TASK run on interstitial H near the a-La2O3/a-SiO2 interface, on the a-SiO2 side, 3.5 Å from interface 2, bonds: 1 O at charge +1, 1 Si at charge -1 (remark: one site in one model; not converged with the cell's size; its depth differs with its charge; the same calculation in HSE06 missed its lab check) finished: transition level above valence band of amorphous La2O3 (+1/-1) = 2.65 eV